trigonal MgCuZnO₃ in P3m1, no. 156 by HSE03 -> magnetic moment 0.17 μB per atom
tetragonal MnPtNi₆ in P4/mmm, no. 123 by DFT (PBE) -> magnetic moment 0.85 μB per atom
orthorhombic CoCu₃ in Pmmm, no. 47 by RPBE -> magnetic moment 0.38 μB per atom
tetragonal GdMnSi₂ in I4₁/amd, no. 141 by PBE+U -> magnetic moment 1.26 μB per atom